DFT results

Pd4SnPbGe2 (Pm), 1 + 1 superlattice | r2SCAN | avg. distance from Sn to its 8 NNs: 2.884 Å | avg. distance from Pb to its 8 NNs: 2.927 Å